Calculated properties

non-crystalline InGaZnO4, O atom (of a hydroxyl; neighbours Ga at 1.89 Å (which has 4 O), Ga at 1.89 Å (4 O); H at 1.005 Å; 1.0 Å from the defect) at interstitial H (charge +1; as a hydroxyl; nearest metals Ga at 2.4 Å, Zn at 2.6 Å, Ga at 2.6 Å, Ga at 3.1 Å and Zn at 3.1 Å), 1 eV broadening, energy scale calibrated to ZnO's measured peak / LAK with a full core hole on r2SCAN geometries (remark: not checked against measurements; a learned potential made the glass) / peak cross-section of the O K-edge absorption (1st of 3 peaks): 1.26 Mb / peak cross-section of the O K-edge absorption (2nd of 3 peaks): 1.42 Mb / peak cross-section of the O K-edge absorption (3rd of 3 peaks): 0.37 Mb